Computed values

## aluminium nitride (AlN), H–Ca defect pair (H_i–Ca_Al), charge -1, spin 1/2, about Cs symmetry, nucleus: N with 4 Al at 1.90 to 1.94 Å, 2.29 Å from the atom with the most spin
DD-PBE0 on HSE06 geometries results
remark: this charge is never the stable one
isotropic hyperfine parameter A_iso of ¹⁴N: 10.3 MHz
nitrogen-14 anisotropic hyperfine parameter (A∥ − a)/2: 3.28 MHz
¹⁴N nuclear quadrupole coupling constant: 0.14 MHz
N↑ − N↓ in the atom's Voronoi cell: 0.059 electrons

## gallium mononitride (GaN), Mg–Cd defect pair (Mg_Ga–Cd_Ga), charge -1, spin 1/2, about Cs symmetry, nucleus: N with 3 Ga at 1.91 to 1.92 Å and 1 Mg at 2.05 Å, 3.11 Å from the atom with the most spin
PBEsol on HSE06 geometries results
isotropic hyperfine parameter A_iso of ¹⁴N: 3.87 MHz
nitrogen-14 anisotropic hyperfine parameter (A∥ − a)/2: 3.57 MHz
¹⁴N nuclear quadrupole coupling constant: -1.41 MHz
N↑ − N↓ in the atom's Voronoi cell: 0.071 electrons

## cubic boron nitride (BN) [F-43m], Cr substitutional on B, charge -2, spin 5/2, about Td symmetry, nucleus: N with 4 B at 1.55 to 1.59 Å, 3.0 Å from the atom with the most spin, mean of 12 alike
DD-PBE0 on HSE06 geometries results
isotropic hyperfine parameter A_iso of ¹⁴N: 1.69 MHz
nitrogen-14 anisotropic hyperfine parameter (A∥ − a)/2: 0.22 MHz
¹⁴N nuclear quadrupole coupling constant: -0.18 MHz
N↑ − N↓ in the atom's Voronoi cell: 0.015 electrons